DFT results

r2SCAN+DMFT at 600 K with no U on the anions gives TaNb3N4 (P-6m2) (double counting: following, kelvin: 600, wavelength: 365) a paramagnetic gap from the DMFT optics calculation of 0.0 eV, a R(365 nm) from DMFT of 45 % and a DMFT optical conductivity integrated up to 0.5 eV, normalized to the band-structure value of 88 %. r2SCAN+DMFT at 600 K with a fixed double counting predicts that Ta4Co4AlGe3 (P-43m) (double counting: fixed, bands: r2scan, kelvin: 600, wavelength: 5000) has a paramagnetic gap from the DMFT optics calculation of 0.0 eV, a R(5000 nm) from DMFT of 84 %, a DMFT-calculated linear absorption coefficient for 5000 nm light of 20.5 per μm, a DMFT optical conductivity integrated up to 0.5 eV, normalized to the band-structure value of 94 %, a DMFT solar absorptance of a flat surface of 54 % and a DMFT luminous transmittance of a 10 nm thick metallic film of 19 %. r2SCAN+DMFT at 600 K with U = 5.6 eV and a fixed double counting gives SrLa3Mn4Sn4 (P4/nmm) (u: 5.6, double counting: fixed, bands: r2scan, kelvin: 600, wavelength: 5000) a paramagnetic gap from the DMFT optics calculation of 0.0 eV, a R(5000 nm) from DMFT of 72 %, a DMFT-calculated linear absorption coefficient for 5000 nm light of 15.0 per μm, a DMFT optical conductivity integrated up to 0.5 eV, normalized to the band-structure value of 51 %, an α_sol (flat metal surface, DMFT) of 53 % and a DMFT luminous transmittance of a 10 nm thick metallic film of 32 %. r2SCAN+DMFT at 600 K with no U on the anions and a fixed double counting gives LiMn3Te4 (P-43m) (double counting: fixed, bands: r2scan, kelvin: 600, wavelength: 5000) a paramagnetic gap from the DMFT optics calculation of 0.0 eV, a R(5000 nm) from DMFT of 70 %, a DMFT-calculated linear absorption coefficient for 5000 nm light of 13.3 per μm, a DMFT optical conductivity integrated up to 0.5 eV, normalized to the band-structure value of 49 %, a DMFT solar absorptance of a flat surface of 71 % and a DMFT luminous transmittance of a 10 nm thick metallic film of 54 %. r2SCAN+DMFT at 600 K with no U on the anions gives NaRuO2 (C2/m) (double counting: following, bands: r2scan, kelvin: 600, wavelength: 633) a paramagnetic gap from the DMFT optics calculation of 0.0 eV, a R(633 nm) from DMFT of 13 %, a DMFT-calculated linear absorption coefficient for 633 nm light of 6.1 per μm, a DMFT optical conductivity integrated up to 0.5 eV, normalized to the band-structure value of 74 %, an α_sol (flat metal surface, DMFT) of 79 % and a T_vis of a 10 nm film from DMFT of 85 %. r2SCAN+DMFT at 600 K with no U on the anions and a fixed double counting gives Fe3Te (P4/nmm) (double counting: fixed, bands: r2scan, kelvin: 600, wavelength: 5000) a paramagnetic gap from the DMFT optics calculation of 0.0 eV, a R(5000 nm) from DMFT of 77 %, a DMFT-calculated linear absorption coefficient for 5000 nm light of 20.3 per μm, a DMFT optical conductivity integrated up to 0.5 eV, normalized to the band-structure value of 105 %, a DMFT solar absorptance of a flat surface of 41 % and a DMFT luminous transmittance of a 10 nm thick metallic film of 29 %. r2SCAN+DMFT at 600 K with no U on the anions gives rutile-type rhenium dioxide (double counting: following, kelvin: 600, wavelength: 633) a paramagnetic gap from the DMFT optics calculation of 0.0 eV, a R(633 nm) from DMFT of 74 %, a DMFT-calculated linear absorption coefficient for 633 nm light of 66.5 per μm, a DMFT optical conductivity integrated up to 0.5 eV, normalized to the band-structure value of 85 %, an α_sol (flat metal surface, DMFT) of 30 % and a DMFT luminous transmittance of a 10 nm thick metallic film of 59 %. r2SCAN+DMFT at 600 K with no U on the anions and a fixed double counting predicts that Zn3Mn4GeN8 (R3m) (double counting: fixed, bands: r2scan, kelvin: 600, wavelength: 5000) has a paramagnetic gap from the DMFT optics calculation of 0.0 eV, a R(5000 nm) from DMFT of 76 %, a DMFT-calculated linear absorption coefficient for 5000 nm light of 18.7 per μm, a DMFT optical conductivity integrated up to 0.5 eV, normalized to the band-structure value of 122 %, a DMFT solar absorptance of a flat surface of 54 % and a DMFT luminous transmittance of a 10 nm thick metallic film of 45 %. r2SCAN+DMFT at 600 K with no U on the anions gives GeRu3O8 (Pmmm) (double counting: following, bands: r2scan, kelvin: 600, wavelength: 633) (remark: as a metal, which may be false) a paramagnetic gap from the DMFT optics calculation of 0.0 eV, a R(633 nm) from DMFT of 17 %, a DMFT-calculated linear absorption coefficient for 633 nm light of 17.1 per μm, a DMFT optical conductivity integrated up to 0.5 eV, normalized to the band-structure value of 91 %, an α_sol (flat metal surface, DMFT) of 59 % and a DMFT luminous transmittance of a 10 nm thick metallic film of 71 %. r2SCAN+DMFT at 600 K with a fixed double counting predicts that LaMn (Pm-3m) (double counting: fixed, bands: r2scan, kelvin: 600, wavelength: 5000) has a paramagnetic gap from the DMFT optics calculation of 0.0 eV, a R(5000 nm) from DMFT of 82 %, a DMFT-calculated linear absorption coefficient for 5000 nm light of 24.6 per μm, a DMFT optical conductivity integrated up to 0.5 eV, normalized to the band-structure value of 57 %, a DMFT solar absorptance of a flat surface of 40 % and a DMFT luminous transmittance of a 10 nm thick metallic film of 31 %. r2SCAN+DMFT at 600 K with no U on the anions and a fixed double counting predicts that ErCoSb (F-43m) (double counting: fixed, bands: r2scan, kelvin: 600, wavelength: 5000) (remark: 4f levels left out) has a paramagnetic gap from the DMFT optics calculation of 0.0 eV, a R(5000 nm) from DMFT of 89 %, a DMFT-calculated linear absorption coefficient for 5000 nm light of 27.6 per μm, a DMFT optical conductivity integrated up to 0.5 eV, normalized to the band-structure value of 81 %, a DMFT solar absorptance of a flat surface of 60 % and a DMFT luminous transmittance of a 10 nm thick metallic film of 35 %. r2SCAN+DMFT at 600 K with a fixed double counting gives Fe3Si (triiron silicide) (Fm-3m) (double counting: fixed, bands: r2scan, kelvin: 600, wavelength: 5000) a paramagnetic gap from the DMFT optics calculation of 0.0 eV, a R(5000 nm) from DMFT of 80 %, a DMFT-calculated linear absorption coefficient for 5000 nm light of 22.7 per μm, a DMFT optical conductivity integrated up to 0.5 eV, normalized to the band-structure value of 98 %, a DMFT solar absorptance of a flat surface of 39 % and a DMFT luminous transmittance of a 10 nm thick metallic film of 23 %. As measured, Fe3Si (Fm-3m) has a band gap of 0 eV (metallic, no gap). r2SCAN+DMFT at 600 K with no U on the anions and a fixed double counting predicts that Co3Mn3Ge2Te4 (P-6m2) (double counting: fixed, bands: r2scan, kelvin: 600, wavelength: 5000) has a paramagnetic gap from the DMFT optics calculation of 0.0 eV, a R(5000 nm) from DMFT of 79 %, a DMFT-calculated linear absorption coefficient for 5000 nm light of 22.3 per μm, a DMFT optical conductivity integrated up to 0.5 eV, normalized to the band-structure value of 67 %, an α_sol (flat metal surface, DMFT) of 51 % and a DMFT luminous transmittance of a 10 nm thick metallic film of 33 %. r2SCAN+DMFT at 600 K with no U on the anions predicts that CaNiN (calcium nickel nitride) (P4_2/mmc) (double counting: following, bands: r2scan, kelvin: 600, wavelength: 5000) has a paramagnetic gap from the DMFT optics calculation of 0.0 eV, a R(5000 nm) from DMFT of 77 %, a DMFT-calculated linear absorption coefficient for 5000 nm light of 36.1 per μm, a DMFT optical conductivity integrated up to 0.5 eV, normalized to the band-structure value of 85 %, a DMFT solar absorptance of a flat surface of 59 % and a DMFT luminous transmittance of a 10 nm thick metallic film of 69 %. r2SCAN+DMFT at 600 K with no U on the anions and a fixed double counting predicts that Mn4FeTe5 (R-3m) (double counting: fixed, bands: r2scan, kelvin: 600, wavelength: 5000) (remark: as a metal, which may be false) has a paramagnetic gap from the DMFT optics calculation of 0.0 eV, a R(5000 nm) from DMFT of 71 %, a DMFT-calculated linear absorption coefficient for 5000 nm light of 14.5 per μm, a DMFT optical conductivity integrated up to 0.5 eV, normalized to the band-structure value of 53 %, a DMFT solar absorptance of a flat surface of 55 % and a DMFT luminous transmittance of a 10 nm thick metallic film of 41 %. r2SCAN+DMFT at 600 K with no U on the anions gives Sr2LaTi3O9 (P-3c1) (double counting: following, bands: r2scan, kelvin: 600, wavelength: 5000) a paramagnetic gap from the DMFT optics calculation of 0.0 eV, a R(5000 nm) from DMFT of 92 %, a DMFT-calculated linear absorption coefficient for 5000 nm light of 23.6 per μm, a DMFT optical conductivity integrated up to 0.5 eV, normalized to the band-structure value of 82 %, a DMFT solar absorptance of a flat surface of 80 % and a DMFT luminous transmittance of a 10 nm thick metallic film of 94 %. r2SCAN+DMFT at 600 K with no U on the anions and a fixed double counting predicts that Li2Mn2GeAs (P4mm) (double counting: fixed, bands: r2scan, kelvin: 600, wavelength: 5000) has a paramagnetic gap from the DMFT optics calculation of 0.0 eV, a R(5000 nm) from DMFT of 71 %, a DMFT-calculated linear absorption coefficient for 5000 nm light of 16.2 per μm, a DMFT optical conductivity integrated up to 0.5 eV, normalized to the band-structure value of 69 %, a DMFT solar absorptance of a flat surface of 52 % and a DMFT luminous transmittance of a 10 nm thick metallic film of 35 %. r2SCAN+DMFT at 600 K with no U on the anions predicts that spinel MgNi2O4 (double counting: following, bands: r2scan, kelvin: 600, wavelength: 5000) has a paramagnetic gap from the DMFT optics calculation of 0.0 eV, a R(5000 nm) from DMFT of 80 %, a DMFT-calculated linear absorption coefficient for 5000 nm light of 19.9 per μm, a DMFT optical conductivity integrated up to 0.5 eV, normalized to the band-structure value of 50 %, a DMFT solar absorptance of a flat surface of 71 % and a DMFT luminous transmittance of a 10 nm thick metallic film of 54 %. PBEsol+DMFT at 600 K with no U on the anions and a fixed double counting gives CsCo2As2 (I4/mmm) (double counting: fixed, bands: pbesol, kelvin: 600, wavelength: 5000) a paramagnetic gap from the DMFT optics calculation of 0.0 eV, a R(5000 nm) from DMFT of 82 %, a DMFT-calculated linear absorption coefficient for 5000 nm light of 25.7 per μm, a DMFT optical conductivity integrated up to 0.5 eV, normalized to the band-structure value of 94 %, an α_sol (flat metal surface, DMFT) of 58 % and a DMFT luminous transmittance of a 10 nm thick metallic film of 50 %. r2SCAN+DMFT at 600 K with no U on the anions and a fixed double counting gives VMnCo2Sb2 (P-4m2) (double counting: fixed, bands: r2scan, kelvin: 600, wavelength: 5000) a paramagnetic gap from the DMFT optics calculation of 0.0 eV, a R(5000 nm) from DMFT of 62 %, a DMFT-calculated linear absorption coefficient for 5000 nm light of 10.1 per μm, a DMFT optical conductivity integrated up to 0.5 eV, normalized to the band-structure value of 33 %, a DMFT solar absorptance of a flat surface of 45 % and a DMFT luminous transmittance of a 10 nm thick metallic film of 20 %. r2SCAN+DMFT at 600 K with a fixed double counting predicts that Ta10Co10AlGe9 (P-4) (double counting: fixed, bands: r2scan, kelvin: 600, wavelength: 5000) has a paramagnetic gap from the DMFT optics calculation of 0.0 eV. r2SCAN+DMFT at 600 K with a fixed double counting predicts that MnFeB4 (Pmc21) (double counting: fixed, bands: r2scan, kelvin: 600, wavelength: 5000) has a paramagnetic gap from the DMFT optics calculation of 0.0 eV, a R(5000 nm) from DMFT of 83 %, a DMFT-calculated linear absorption coefficient for 5000 nm light of 22.2 per μm, a DMFT optical conductivity integrated up to 0.5 eV, normalized to the band-structure value of 82 %, a DMFT solar absorptance of a flat surface of 49 % and a DMFT luminous transmittance of a 10 nm thick metallic film of 21 %. r2SCAN+DMFT at 600 K with a fixed double counting predicts that LiFeSi2 (Fm-3m) (double counting: fixed, bands: r2scan, kelvin: 600, wavelength: 5000) has a paramagnetic gap from the DMFT optics calculation of 0.0 eV, a R(5000 nm) from DMFT of 95 %, a DMFT-calculated linear absorption coefficient for 5000 nm light of 47.2 per μm, a DMFT optical conductivity integrated up to 0.5 eV, normalized to the band-structure value of 89 %, a DMFT solar absorptance of a flat surface of 52 % and a DMFT luminous transmittance of a 10 nm thick metallic film of 42 %. r2SCAN+DMFT at 600 K with no U on the anions and a fixed double counting gives Li5Mn3As4 (P-43m) (double counting: fixed, bands: r2scan, kelvin: 600, wavelength: 5000) a paramagnetic gap from the DMFT optics calculation of 0.0 eV, a R(5000 nm) from DMFT of 68 %, a DMFT-calculated linear absorption coefficient for 5000 nm light of 12.7 per μm, a DMFT optical conductivity integrated up to 0.5 eV, normalized to the band-structure value of 35 %, a DMFT solar absorptance of a flat surface of 62 % and a DMFT luminous transmittance of a 10 nm thick metallic film of 46 %.